Computed values

* Cd2Zn2Se3Te (space group R3m), (11-20) facet, 4.2 Å thick film: HISS+SOC calculated min. direct gap 3.170 eV
* Cd6S5Te (space group C2): HSE06@PBE calculated min. direct gap 1.645 eV